1. LaCsSTe in R3m, #160, (11-20) facet, 6.7 Å film: HISS electron affinity 2.03 eV
2. Ca4N2ClI in R-3m, (11-20) surface, 9.2 Å film: LDA E_vac − E_VBM 3.15 eV